First-principles data

* K2Cu2PaTe4 [C2/m]: r2SCAN+rVV10 enthalpy of formation -0.9 eV per atom
* Ca2Rh5GaB2 [P4/mbm]: DFT-r2SCAN enthalpy of formation -0.7 eV per atom
* LiHf2Al9 [P4/mmm]: DFT-r2SCAN enthalpy of formation -0.3 eV per atom
* KPuGeO5 [C2/c]: r2SCAN+U enthalpy of formation -2.4 eV per atom
* Sc3AgAl3Si2 [P-62m]: DFT-r2SCAN enthalpy of formation -0.6 eV per atom
* Ba6Au2As [Pnnm]: DFT-r2SCAN enthalpy of formation -0.7 eV per atom
* barium triselenide [Pc]: r2SCAN+rVV10 enthalpy of formation -1.2 eV per atom
* arsenic nitride [C2/m]: r2SCAN+rVV10 enthalpy of formation 0.0 eV per atom
* CsAgAlF6 [Pnma]: DFT-r2SCAN enthalpy of formation -2.9 eV per atom
* Sr2ZnNi2(PO4)4 [P1]: r2SCAN+U enthalpy of formation -2.4 eV per atom
* Fr2ErAgBr6 [Fm-3m]: r2SCAN+rVV10 enthalpy of formation -1.8 eV per atom
* MgAuZn4 [Cmcm]: DFT-r2SCAN enthalpy of formation -0.1 eV per atom
* Sr2Ni3PdSn4 [P-4m2]: DFT-r2SCAN enthalpy of formation -0.5 eV per atom
* Fr2YbBr4 [I4/mmm]: r2SCAN+rVV10 enthalpy of formation -2.1 eV per atom
* Na2TlFeO4 [P2/m]: r2SCAN+U enthalpy of formation -1.5 eV per atom
* Ta2Pd9Au [P4/mmm]: DFT-r2SCAN enthalpy of formation -0.4 eV per atom
* Ba5Zn4Al [P4/mmm]: DFT-r2SCAN enthalpy of formation -0.1 eV per atom
* Fe2NbGa [P4/mmm]: DFT-r2SCAN enthalpy of formation -0.1 eV per atom
* Rb2CrSe2 [Ibam]: r2SCAN+rVV10 enthalpy of formation -1.1 eV per atom
* K2Cu2Cl5 [Ima2]: r2SCAN+U+rVV10 enthalpy of formation -1.4 eV per atom
* ScNi2Sb [P63/mmc]: DFT-r2SCAN enthalpy of formation -0.6 eV per atom
* Ti2Rh3Ga [P-3m1]: DFT-r2SCAN enthalpy of formation -0.9 eV per atom
* MnAu2I4 [I-42m]: r2SCAN+U+rVV10 enthalpy of formation -0.2 eV per atom
* Cd2RhNpO8 [Cmmm]: DFT-r2SCAN enthalpy of formation -1.6 eV per atom